When TiTaRu$_2$ [Fm$\bar{3}$m, No. 225] (at 6 GPa) is calculated with DFT-PBE, the average electron speed at the Fermi level is 3.529 10⁵ m/s.
We ran DFT-PBE on PbGe [I$\bar{4}$m2, No. 119] (with the lattice vectors of PbSi) and found that its average electron speed at the Fermi level is 11.84 10⁵ m/s.
We ran r²SCAN+rVV10 on WRuAgAl [F$\bar{4}$3m, No. 216] and found that its average electron speed at the Fermi level is 3.056 10⁵ m/s.
When L10 NiCu is calculated with DFT-PBE, the average electron speed at the Fermi level is 2.849 10⁵ m/s.
We ran DFT-PBE on body-centered cubic Au and found that its average electron speed at the Fermi level is 14.11 10⁵ m/s.
When TaN [P6$_3$/mmc, No. 194] (with the lattice vectors of ZrN) is calculated with DFT-PBE (remark: doubtful), the average electron speed at the Fermi level is 4.871 10⁵ m/s.
We ran vdW-DF-cx on GaAlNSb [R3m, No. 160] (remark: doubtful) and found that its average electron speed at the Fermi level is 9.162 10⁵ m/s.
We ran DFT-PBEsol on Ni$_2$NBr [P3m1, No. 156] (remark: doubtful) and found that its average electron speed at the Fermi level is 2.337 10⁵ m/s.
When VTiSi$_2$ [Cmmm, No. 65] (with the lattice vectors of HfTiSi$_2$) is calculated with DFT-PBE (remark: doubtful), the average electron speed at the Fermi level is 2.656 10⁵ m/s.
We ran DFT (r2SCAN) on full-Heusler FeCo$_2$In (at 6 GPa) and found that its average electron speed at the Fermi level is 4.839 10⁵ m/s and its largest on-site spin moment is 2.973 μ_B.
When SrGeP$_2$ [P3m1, No. 156] is calculated with DFT-PBEsol, the average electron speed at the Fermi level is 1.903 10⁵ m/s.
We ran DFT (r2SCAN) on half-Heusler ErNiSb (-2.25% biaxial strain in (001), no Poisson relaxation) and found that its average electron speed at the Fermi level is 1.182 10⁵ m/s and its largest on-site spin moment is 2.895 μ_B.